First-principles data

Calculations on a PtNd<sub>2</sub>BaO<sub>5</sub>(100) slab (P4/mbm) (top layer Nd, then 2 O, from the bulk band edges) with HSE (remark: 4f levels left out) yield an ionization energy of 4.1 eV.
Calculations on a V<sub>2</sub>CaO<sub>4</sub>(110) slab (C222<sub>1</sub>) (top layer O, then 2 V, from the bulk band edges) with r2SCAN+U yield an ionization energy of 4.1 eV.
Calculations on a NiPr<sub>2</sub>BaO<sub>5</sub>(011) slab (Immm) (top layer half a plane of Ba, then O, from the bulk band edges) with r2SCAN+U (remark: 4f levels left out) yield an ionization energy of 3.1 eV.
With r2SCAN+U, we obtain for a CrFeO<sub>3</sub>(01-12) slab (R-3) (top layer 2 O, then Fe, from the bulk band edges) an ionization energy of 5.7 eV.
Calculations on the (001) surface of Sr2CaMoO6 (Pmmn) (ending in half a plane of O over 2 Sr, from the bulk band edges) with r²SCAN yield an ionization energy of 6.0 eV.
With r2SCAN+U, we obtain for a (001)-oriented surface of sodium uranate(V) (Pnma) (top layer 2 O, then O, from the bulk band edges) an ionization energy of 4.9 eV.
Calculations on a PdAg<sub>2</sub>F<sub>4</sub>(213) slab (I4/mmm) (top layer F (out of AgF<sub>2</sub>), then AgF (out of AgF<sub>2</sub>) and Pd, from the bulk band edges) with HSE yield an ionization energy of 7.7 eV.
Calculations on the (101) surface of chalcopyrite InAlAs2 (I-42d) (ending in half a plane of As over In, from the bulk band edges) with r2SCAN+rVV10 yield an ionization energy of 5.1 eV.
With HSE, we obtain for a SnCa<sub>2</sub>O<sub>2</sub>S<sub>2</sub>(111) slab (C2/m) (top layer O, then S, from the bulk band edges) an ionization energy of 5.8 eV.
Calculations on a La<sub>2</sub>SrO<sub>4</sub>(100) slab (Fd-3m) (top layer half a plane of Sr, then 2 O, from the bulk band edges) with HSE yield an ionization energy of 5.4 eV.
Calculations on the (100) surface of monoclinic NiP2 (C2/c) (ending in P over Ni, from the bulk band edges) with r²SCAN yield an ionization energy of 5.3 eV.
With r²SCAN, we obtain for a CuNdSrS<sub>3</sub>(101) slab (Pnma) (top layer Cu, then S and S, from the bulk band edges) (remark: 4f levels left out) an ionization energy of 5.7 eV.
Calculations on a WZ indium arsenide(10-10) slab (top layer InAs, then InAs, from the bulk band edges) with HSE yield an ionization energy of 5.2 eV. As measured, InAs (F-43m) has an ionisation energy of 5.31 eV (photothreshold).
With HSE, we obtain for a CdMgSi<sub>2</sub>As<sub>4</sub>(110) slab (I-4) (top layer As, then CdSi, from the bulk band edges) an ionization energy of 5.6 eV.
Calculations on an InCdAgSe<sub>3</sub>(010) slab (Cm) (top layer InCdAgSe3, then InCdAgSe3, from the bulk band edges) with HSE yield an ionization energy of 5.7 eV.
Calculations on the (111) surface of CsZn2HP2O8 (Cmce) (ending in half a plane of Cs over 2 O, from the bulk band edges) with r²SCAN yield an ionization energy of 6.5 eV.
With HSE, we obtain for a TiSmO<sub>3</sub>(001) slab (Pnma) (top layer 2 O, then O, from the bulk band edges) (remark: 4f levels left out) an ionization energy of 3.6 eV.
Calculations on a NaCl-type barium telluride(110) slab (top layer half a plane of BaTe, then BaTe, from the bulk band edges) with HSE yield an ionization energy of 4.8 eV. Experimentally, BaTe (cubic, Fm-3m) has an ionisation energy of 4.8 eV (298 K, photoelectric threshold).
Calculations on the (102) face of Cd4TeSeS2 (I-42m, no. 121) (Cd-terminated, with Cd2TeSeS2 beneath, from the bulk band edges) with r2SCAN+rVV10 yield an ionization energy of 5.9 eV.
Calculations on a HfCa<sub>2</sub>O<sub>4</sub>(110) slab (Pbam) (top layer Ca, then O, from the bulk band edges) with r²SCAN yield an ionization energy of 4.4 eV.
With r²SCAN, we obtain for the (100) surface of luzonite Ga3AlAs4 (P-43m) (ending in half a plane of Ga over 2 As, from the bulk band edges) an ionization energy of 5.0 eV.
With HSE, we obtain for the (010) surface of BiTaO4 (Pnc2) (ending in O over O and BiTa, from the bulk band edges) an ionization energy of 7.4 eV.
Calculations on an orthorhombic chromium vanadate(010) slab (Cmcm) (top layer half a plane of Cr, then 2 O, from the bulk band edges) with r2SCAN+U yield an ionization energy of 8.0 eV.
Calculations on a GaYSr<sub>2</sub>S<sub>5</sub>(010) slab (Cmc2<sub>1</sub>) (top layer S, then S, from the bulk band edges) with HSE yield an ionization energy of 7.2 eV.
With r2SCAN+rVV10, we obtain for a ZnMgTeSe(11-20) slab (R3m) (top layer ZnMgTeSe, then ZnMgTeSe, from the bulk band edges) an ionization energy of 5.6 eV.
Calculations on the (101) surface of LaYO3 (Ibca) (ending in YO2 over O, from the bulk band edges) with r²SCAN yield an ionization energy of 4.7 eV.
Calculations on a Bi<sub>3</sub>AsS<sub>6</sub>(110) slab (Cmc2<sub>1</sub>) (top layer S, then Bi, from the bulk band edges) with r2SCAN+rVV10 yield an ionization energy of 5.7 eV.
Calculations on the (110) surface of antiperovskite Ca3PbO (Pm-3m) (ending in half a plane of Ca over CaPbO, from the bulk band edges) with HSE yield an ionization energy of 1.9 eV.
Calculations on the (101) surface of RuSi4P4 (P1) (ending in half a plane of P over Si, from the bulk band edges) with r²SCAN yield an ionization energy of 5.1 eV.
With r2SCAN+U, we obtain for a double perovskite NbCoSr<sub>2</sub>O<sub>6</sub>(111) slab (Fm-3m) (top layer half a plane of Co, then SrO<sub>3</sub>, from the bulk band edges) an ionization energy of 5.2 eV.
Calculations on the (0001) surface of K4Ru(NO2)6 (R-3) (ending in K over 3 O, from the bulk band edges) with HSE yield an ionization energy of 5.2 eV.
Calculations on a Cd<sub>2</sub>TeSe(110) slab (I-42d) (top layer Cd, then TeSe, from the bulk band edges) with HSE yield an ionization energy of 6.0 eV.